- yttrium scandium gallium nitride Y2ScGaN4 [R-3m]: DFT (r2SCAN) enthalpy of formation -1.49 eV per atom
- 1T-TiSe2 [P-3m1]: MS2 mean density of states in a window of roughly ±0.2 eV centred on EF 0.245 states/eV per atom, average band velocity magnitude at EF 3.980 10⁵ m/s